Simulation summary

gas-phase dissociative electron attachment e⁻ + SiH3(OEt) → SiH3⁻ + OEt by CCSD(T)//ωB97X-D3(BJ) (remark: not checked against measurements; a structure keeps a stray imaginary mode) => thermochemical threshold energy at 0 K 3.36 eV
Hf(NEtMe)4 adsorbed on dried amorphous SiO2, with strained, exposed Si and 1.4 free OH per nm², coverage 0.69 per nm², intact by HSE06-D3//r²SCAN+rVV10 (remark: the same calculation in r2SCAN+rVV10 missed its lab check; one small patch, and a learned potential made the glass; the surface is metastable, as it has a lower form; at best metastable, as a reacted form is lower in r2SCAN+rVV10) => adsorption energy (negative if bound) -1.93 eV
gas-phase reaction SiCl(CH3)3 + Si(NH2)3 → Si(CH3)3 + SiCl(NH2)3, second reactant: a molecular model of a K centre, which is a threefold Si with an unpaired electron; surface modeled: silicon nitride by PW6B95-D3(BJ)//ωB97X-D3(BJ) (remark: not checked against measurements) => reaction enthalpy at 298 K -4.9 kJ/mol
surface reaction CH2CC_ads → CHCC_ads + H_ads on single-crystal Mo(110) by RPBE//rev-vdW-DF2 => activation barrier from the adsorbed reactant 0.74 eV
gas-phase reaction Ru(C2H5)Cp(CO)2 + C6H5OH → Ru(OC6H5)(C2H5)(CO)2 + CpH, second reactant: a molecular model of a phenolic hydroxyl; surface modeled: an oxidised carbon mask, or a resist by r²SCAN-D4//ωB97X-D3(BJ) (remark: not checked against measurements; the new group bends back onto the metal, which a surface may not allow) => reaction enthalpy at 298 K 122.3 kJ/mol
gas-phase dissociative ionization e⁻ + ZnMe(SiCl3) → Zn(SiCl3)⁺ + CH3 + 2 e⁻ by B2GP-PLYP-D3(BJ)//ωB97X-D3(BJ) (remark: not checked against measurements) => thermochemical threshold energy at 0 K 10.19 eV
NbF2* → NbF* + F* on the Si-terminated NbSi2(10-12) surface by optB88-vdW//rev-vdW-DF2 (remark: the same calculation in rev-vdW-DF2 missed its lab check; the surface itself rearranges; the saddle has no imaginary mode on a rigid slab) => activation barrier from the adsorbed reactant 0.52 eV
hydroxylated m-HfO2(-111) with 2.3 terminal and 2.3 bridging OH groups per nm², band of the bend of CH bonded to two C (the 7th highest in wavenumber of 9 such; one mode per cell) at the reacting site after the step OH* + aniline → NHPh* + H2O, 1.3 nm² cell by DFT (PBEsol) (remark: not checked against measurements; the product may have lower forms) => infrared intensity (per cell, field normal to the surface) 6.3 km/mol
Be-doped rock-salt MgO (4 Be replacing Mg in 16 formula units), one quasi-random cell, (001) film clamped to the lattice of VN, space group P1, pseudocubic axes a ≤ b, single domain at 0 K and fixed strain by r²SCAN+rVV10 with PBEsol's Born charges and ε∞ (remark: this method missed its lab check; r2SCAN+rVV10 misses the rise in permittivity seen in real (Be,Mg)O films) => mean static permittivity 9.67, static permittivity normal to the film 11.2, static permittivity along a 8.60, static permittivity along b 9.13, static permittivity along c 11.3
CH3CCH adsorbed on the Co (0001) facet by RPBE//rev-vdW-DF2 (remark: the same calculation in rev-vdW-DF2 missed its lab check) => adsorption energy (negative if bound) -1.75 eV, formation energy (against CH4(g) and H2(g)) 3.22 eV
bare Cu(111), reaction RuO4 → RuO3* + O* at a full inhibitor layer of methanethiol (bound by MeSH → CH3S* + ½ H2; 6.1 per nm²), less one molecule per cell,, 1.48 nm² cell by rev-vdW-DF2//r²SCAN+rVV10 (remark: not checked against measurements; an unconfirmed saddle; the inhibitors move aside, over an unknown barrier) => transition-state energy (relative to the separated reactants) -1.34 eV, activation barrier (from the adsorbed state) 0.91 eV, shift of the transition-state energy by the inhibitor (inhibited less uninhibited surface, each at its best site) 0.45 eV
the reaction cyclo[CH(SiH2)CHCHCHCH]* → (Cp)* + SiH2* on Si-terminated Mo3Si(110) by harmonic transition-state theory on RPBE//rev-vdW-DF2 => log10 of the forward rate constant in s⁻¹ (200 °C) 11.3, log10 of the forward rate constant in s⁻¹ (300 °C) 11.7, log10 of the forward rate constant in s⁻¹ (400 °C) 12.0, log10 of the backward rate constant in s⁻¹ (300 °C, per site at unit coverages) 9.5
Au in Fm-3m, Au-site Y at the energy barrier top for 1/6[11-2] shear on (111) by DFT (r2SCAN) (remark: not checked against measurements) => segregation energy (on the site nearest the fault plane, negative if bound) -0.084 eV, change in the fault energy per 1% of sites (estimated for a dilute random solution) -1.3 mJ/m²
AlN(10-10), with one OH on each top Al and one H on each top N, after adsorbing 6.5 HF per nm², 0.93 nm² cell by r²SCAN+rVV10 (remark: a rebuilt layer, which a real surface needn't reach; from a provisional projection; the starting surface has a lower form) => mean ICOHP of the intact back bonds to Al before the modification (lifted surface N bonded to 1 H of the added atoms) -5.42 eV, mean ICOHP of the intact back bonds to Al after the modification (lifted surface N bonded to 1 H of the added atoms) -5.38 eV
H_i in a-In-Ga-Zn-O (In:Ga:Zn = 1:4:1), 174-atom sample no. 6, Fermi level at the conduction band minimum, against ½H2 by DFT (r2SCAN) (remark: a learned potential made the glass; the activation energy is too high, to judge by measurements) => lowest formation energy plus long-range migration barrier (charge +1) 0.54 eV
single W adatom on a free-standing pristine 1T-HfSe2 monolayer, at the transition state for passing through by r²SCAN+rVV10 => distance from the sheet's mid-plane 0.31 Å, Bader charge of W 0.29 e, Hirshfeld moment of W 0.00 μB, net spin moment 0 μB, shortest W-Se distance 2.47 Å, shortest W-Hf distance 2.56 Å